Calculated properties

formula	symmetry	functional	result
Cs₂Mg₃S₄	Ibam, orthorhombic	r2SCAN+rVV10	electrons per atom (filled shells, Cs 5p) 6.0; band centre from the valence band top (filled shells, Cs 5p) -7.36 eV; electrons per atom (filled shells, S 3p) 5.4; band centre from the valence band top (filled shells, S 3p) -1.06 eV
Sr₂La₂MgRu₃O₁₂	P1, triclinic	r²SCAN	electrons per atom (filled shells, O 2p) 5.0; band centre from the Fermi level (filled shells, O 2p) -4.26 eV
C₁₄H₁₂Br₂CoO₆	C2/c, monoclinic	r2SCAN+rVV10	electrons per atom (filled shells, Co 3d) 7.2; band centre from the valence band top (filled shells, Co 3d) -1.89 eV; electrons per atom (filled shells, H 1s) 0.6; band centre from the valence band top (filled shells, H 1s) -7.24 eV; electrons per atom (filled shells, C 2p) 2.5; band centre from the valence band top (filled shells, C 2p) -5.96 eV
AgMgTe₂	Amm2, orthorhombic	r2SCAN+rVV10	electrons per atom (filled shells, Ag 4d) 9.8; band centre from the Fermi level (filled shells, Ag 4d) -4.31 eV; electrons per atom (filled shells, Te 5s) 1.9; band centre from the Fermi level (filled shells, Te 5s) -10.91 eV; electrons per atom (filled shells, Te 5p) 4.9; band centre from the Fermi level (filled shells, Te 5p) -2.33 eV